Simulation summary

Ir1 Y2 (Pnnm, no. 58) was studied in r2SCAN, where its density equals 7.88 g/cm³, its energy above competing phases equals 42 meV/atom, its cohesive energy equals 5.85 eV/atom and its states at Fermi level equals 0.98 per eV per atom. Within r2SCAN, N5 Ti2 W2 (P3̄m1, no. 164) is found to have a density of 9.42 g/cm³, an energy above competing phases of 245 meV/atom, a cohesive energy of 6.40 eV/atom and a states at Fermi level of 0.35 per eV per atom. Cl8 In2 Mg3 (P6₃mc, no. 186) was studied in r2SCAN+rVV10, where its density equals 2.77 g/cm³, its energy above competing phases equals 44 meV/atom and its cohesive energy equals 3.45 eV/atom. Within r2SCAN, Sc7Hg4B12 (P-3m1) is found to have a density of 7.10 g/cm³, an energy above competing phases of 26 meV/atom, a cohesive energy of 5.26 eV/atom and a states at Fermi level of 0.35 per eV per atom. GdY2Sc2ZrO12 (Cm) was studied in r2SCAN, where its density equals 5.40 g/cm³, its energy above competing phases equals 108 meV/atom and its cohesive energy equals 6.52 eV/atom. Br39 Cs36 Tl1 (Pmm2, no. 25) was studied in r2SCAN+rVV10, where its density equals 4.34 g/cm³, its energy above competing phases equals 29 meV/atom and its cohesive energy equals 3.12 eV/atom. Within r2SCAN+D4, I2 La1 (P3̄m1, no. 164) is found to have a density of 5.32 g/cm³ and a states at Fermi level of 0.727 per eV per atom. As9 Cs5 Cu15 O40 Rb10 Sb1 (Cm, no. 8) was studied in r2SCAN, where its density equals 4.44 g/cm³, its energy above competing phases equals 38 meV/atom and its cohesive energy equals 4.03 eV/atom. K1 O12 Rb1 Sn2 Ti2 Y2 (P2₁, no. 4) was studied in r2SCAN+rVV10, where its density equals 5.26 g/cm³, its energy above competing phases equals 17 meV/atom and its cohesive energy equals 5.99 eV/atom. Bi1 Nb1 Zr1 (I4/mmm, no. 139) was studied in r2SCAN+rVV10, where its density equals 9.80 g/cm³, its energy above competing phases equals 42 meV/atom, its cohesive energy equals 5.40 eV/atom and its states at Fermi level equals 0.53 per eV per atom. Within r2SCAN, H1 O2 V1 (Pnma, no. 62) is found to have a density of 3.99 g/cm³, a cohesive energy of 5.24 eV/atom and a states at Fermi level of 0.074 per eV per atom. Experimentally, it has a density of 4 g/cm³ (montroseite). Ca4 O12 Sn3 Ti1 (R3̄, no. 148) was studied in r2SCAN, where its density equals 4.81 g/cm³, its energy above competing phases equals 36 meV/atom and its cohesive energy equals 5.54 eV/atom. Within r2SCAN, CoNi3P8 (R-3) is found to have a density of 5.01 g/cm³, an energy above competing phases of 51 meV/atom, a cohesive energy of 4.22 eV/atom and a states at Fermi level of 0.29 per eV per atom. TaS5 (P21/m) was studied in r2SCAN+D4, where its density equals 4.37 g/cm³, its energy above competing phases equals 101 meV/atom and its states at Fermi level equals 0.27 per eV per atom. SrDy3Si4 (Pmn21) was studied in r2SCAN+rVV10, where its density equals 6.33 g/cm³, its energy above competing phases equals 38 meV/atom and its states at Fermi level equals 0.44 per eV per atom. Within r2SCAN, Ga3 Pt5 (Cmmm, no. 65) is found to have a density of 16.53 g/cm³, an energy above competing phases of 23 meV/atom, a cohesive energy of 5.20 eV/atom and a states at Fermi level of 0.31 per eV per atom. Within r2SCAN, La5YO8(NO3)2 (P-1) is found to have a density of 4.88 g/cm³, an energy above competing phases of 27 meV/atom and a cohesive energy of 5.99 eV/atom. Cu3Ge (I4/mmm) was studied in r2SCAN, where its density equals 8.84 g/cm³, its energy above competing phases equals 40 meV/atom, its cohesive energy equals 3.85 eV/atom and its states at Fermi level equals 0.26 per eV per atom. Within r2SCAN, CoSc5Nb6O24 (P-1) is found to have a density of 4.91 g/cm³ and a cohesive energy of 6.81 eV/atom. Nb3 O4 Ti1 (P3̄m1, no. 164) was studied in r2SCAN, where its density equals 7.52 g/cm³, its energy above competing phases equals 505 meV/atom, its cohesive energy equals 6.29 eV/atom and its states at Fermi level equals 0.47 per eV per atom. B2 Pd3 (Pbcn, no. 60) (spin-restricted) was studied in r2SCAN, where its density equals 9.48 g/cm³, its cohesive energy equals 5.02 eV/atom and its states at Fermi level equals 0.232 per eV per atom. Within r2SCAN, Mg4 O16 S3 Se1 (P4̄m2, no. 115) is found to have a density of 3.48 g/cm³, an energy above competing phases of 77 meV/atom and a cohesive energy of 4.56 eV/atom. HgIn4Se3 (Pmn21) was studied in r2SCAN+rVV10, where its density equals 5.78 g/cm³, its energy above competing phases equals 124 meV/atom, its cohesive energy equals 2.80 eV/atom and its states at Fermi level equals 0.01 per eV per atom. Within r2SCAN, NaBa2Sr2SiS4 (P2) is found to have a density of 3.52 g/cm³ and a cohesive energy of 4.44 eV/atom. Within r2SCAN+rVV10, B1 F8 Sb1 (Cmcm, no. 63) is found to have a density of 3.69 g/cm³, an energy above competing phases of 37 meV/atom and a cohesive energy of 4.25 eV/atom. Co1 Si1 Y1 (Pnma, no. 62) was studied in r2SCAN, where its density equals 5.80 g/cm³, its energy above competing phases equals 51 meV/atom, its cohesive energy equals 5.17 eV/atom and its states at Fermi level equals 0.70 per eV per atom. Ga1 S3 Sr1 Y3 (Pm3̄m, no. 221) was studied in r2SCAN, where its density equals 4.54 g/cm³, its energy above competing phases equals 27 meV/atom, its cohesive energy equals 5.17 eV/atom and its states at Fermi level equals 0.09 per eV per atom. ZnV3O8 (C2/c) was studied in r2SCAN+U, where its density equals 3.88 g/cm³ and its energy above competing phases equals -3 meV/atom. Within r2SCAN, Hf3 Ru4 Ta1 (Im3̄m, no. 229) is found to have a density of 14.09 g/cm³, an energy above competing phases of 24 meV/atom, a cohesive energy of 7.26 eV/atom and a states at Fermi level of 0.41 per eV per atom. Ag1 Na1 Po3 Th1 (Pnma, no. 62) (spin-restricted) was studied in r2SCAN+rVV10, where its density equals 8.62 g/cm³ and its cohesive energy equals 3.75 eV/atom. Within r2SCAN, C1 Mo1 Os1 (Pnnm, no. 58) is found to have a density of 14.18 g/cm³, an energy above competing phases of 117 meV/atom, a cohesive energy of 7.11 eV/atom and a states at Fermi level of 0.30 per eV per atom. Within r2SCAN, Te1 Zn1 (F4̄3m, no. 216) is found to have a density of 5.61 g/cm³, an energy above competing phases of -402 meV/atom and a cohesive energy of 2.44 eV/atom. In experiments on it, the density is 5.51 g/cm³ (300 K) and the cohesive energy is 109 kcal/mol, or 2.36 eV per atom.